Simulation summary

Ta$_6$CN$_2$ (P$\bar{3}$1m), (11$\bar{2}$2) face by r2SCAN → surface energy per unit area 3.22 J/m2